Computed values

compound  system  functional  density of states within about 0.2 eV of the Fermi level [states/eV per atom]  mean Fermi velocity [10⁵ m/s]  energy relative to the unstrained cell [meV/atom]  mean in-plane stress, positive in tension [GPa]
tetragonal MoGe2  biaxial ε∥ = -2.4%, (100) plane  WC  0.216  3.973  20.81  -9.855